Formula & Space group & Method & Result \\
\hline
Ba3Al4O9 & P-1 & DFT (r2SCAN) & ΔE$_{f}$ -3.27 eV atom⁻¹ \\
NiCoMn2O6 & R3 & r2SCAN+U & maximum local moment m$_{max}$ 2.58 μB; saturation magnetization 0.12 T; ferromagnetic stabilization energy relative to the lowest competing magnetic order -59 meV per magnetic atom \\
BaZn$_{3}$S$_{4}$ & I$\bar{4}$2m, tetragonal & DFT (r2SCAN) & static relative permittivity 12.2 \\
Mg$_{3}$N & R$\bar{3}$c, rhombohedral & DFT (PBEsol) & mass density 2.00 g/cm^3; signed distance to the hull of all other phases (positive above) 269 meV per atom; density of states at the Fermi level 0.30 per eV per atom \\